DFT results

Calculations on a chromium-for-boron substitution in boron nitride in F-43m (charge 0, spin 3/2, about C2v symmetry, nucleus: B with 4 N at 1.53 to 1.58 Å, 2.66 Å from the atom with the most spin, mean of 4 alike) with HSE (remark: in a test radical the isotropic part was over 25% off the all-electron value) yield an isotropic ¹¹B hyperfine coupling a of 6.26 MHz and an axial ¹¹B hyperfine coupling b (A∥ = a + 2b) of 1.30 MHz.